Computed values

Q: What does HSE give for F at the S position in Ag1 Cd2 Ga1 S4 (I-42m, tetragonal)?
A: The (+/0) CTL above the VBM is 2.07 eV, the (+/0) CTL below the CBM is 0.03 eV, the (0/-) CTL above the VBM is 2.09 eV and the (0/-) CTL below the CBM is 0.01 eV.

Task: estimate the HSE result for Te vacancy in wurtzite MgTe (P63mc).
Answer: (2+/0) CTL above the VBM 1.79 eV, (2+/0) CTL below the CBM 1.58 eV, (0/-) CTL above the VBM 2.93 eV, (0/-) CTL below the CBM 0.44 eV, (-/2-) CTL above the VBM 3.31 eV and (-/2-) CTL below the CBM 0.06 eV

Task: estimate the HSE result for N at the Se position in Li2 Se4 Sn1 Zn1 (Pc, monoclinic) (site 2a at 0.12 0.18 0.5) (remark: further charges may be stable).
Answer: (0/-) CTL above the VBM 0.71 eV and (0/-) CTL below the CBM 1.86 eV

Q: What does r2SCAN with HSE06 band edges give for Al at the Ti position in ordered Zr0.75Ti0.25O2 (I-42m, tetragonal)?
A: The (+/-) CTL above the VBM is 0.95 eV and the (+/-) CTL below the CBM is 4.18 eV.

Task: estimate the HSE result for N on Se's site in Zn4Se3S (P-43m).
Answer: (0/-) CTL above the VBM 0.12 eV and (0/-) CTL below the CBM 2.46 eV

Q: What does r2SCAN with HSE06 band edges give for Be at the B position in chalcopyrite CuBSe2?
A: The (0/-) CTL above the VBM is 0.07 eV and the (0/-) CTL below the CBM is 2.33 eV.

Task: estimate the HSE result for H at an interstitial site in F8 Nb2 O1 (P2/c, monoclinic).
Answer: (+/0) CTL above the VBM 5.03 eV, (+/0) CTL below the CBM 1.35 eV, (0/-) CTL above the VBM 5.79 eV and (0/-) CTL below the CBM 0.59 eV

Q: What does DD-RSH-CAM give for H at an interstitial site in Ra2 Se3 Sr1 (P-3m1, trigonal)?
A: The (+/-) CTL above the VBM is 2.17 eV and the (+/-) CTL below the CBM is 1.43 eV.

Q: What does r2SCAN with HSE06 band edges give for an Y antisite on the Mg site in spinel Y2MgS4 (remark: further charges may be stable)?
A: The (+/0) CTL above the VBM is 2.74 eV and the (+/0) CTL below the CBM is 0.04 eV.

Q: What does HSE give for Mg vacancy in K2MgH4 (I4/mmm)?
A: The (2+/0) CTL above the VBM is 1.88 eV, the (2+/0) CTL below the CBM is 2.64 eV, the (0/2-) CTL above the VBM is 3.04 eV and the (0/2-) CTL below the CBM is 1.47 eV.

Task: estimate the r2SCAN with HSE06 band edges result for a Mo antisite on the Th site in Mo4 O16 Rb4 Th1 (C2/c, monoclinic).
Answer: (2+/+) CTL above the VBM 2.07 eV, (2+/+) CTL below the CBM 3.08 eV, (+/0) CTL above the VBM 2.94 eV, (+/0) CTL below the CBM 2.21 eV, (0/-) CTL above the VBM 3.86 eV and (0/-) CTL below the CBM 1.28 eV

Task: estimate the HSE result for Al on Ga's site next to N on O's site in beta-Ga2O3 (C2/m).
Answer: (+/0) CTL above the VBM 1.64 eV, (+/0) CTL below the CBM 2.54 eV, (0/-) CTL above the VBM 2.53 eV and (0/-) CTL below the CBM 1.65 eV

Q: What does HSE give for F at the S position in Bi1 Rh1 S1 (P2_13, cubic) (remark: further charges may be stable)?
A: The (+/0) CTL above the VBM is 0.94 eV and the (+/0) CTL below the CBM is 0.00 eV.

Q: What does r2SCAN with HSE06 band edges give for a Na monovacancy in Er1 Na1 S2 (R-3m, rhombohedral) (remark: further charges may be stable; 4f levels left out)?
A: The (0/-) CTL above the VBM is 0.30 eV and the (0/-) CTL below the CBM is 2.95 eV.

Task: estimate the r2SCAN with HSE06 band edges result for Ir at the Ta position in B-tantalum(V) oxide.
Answer: (-/2-) CTL above the VBM 2.77 eV and (-/2-) CTL below the CBM 1.93 eV

Task: estimate the r2SCAN with HSE06 band edges result for Mg at the La position in La6 Mo1 O12 (R-3, rhombohedral).
Answer: (2+/+) CTL above the VBM 0.69 eV, (2+/+) CTL below the CBM 3.03 eV, (+/-) CTL above the VBM 1.29 eV and (+/-) CTL below the CBM 2.43 eV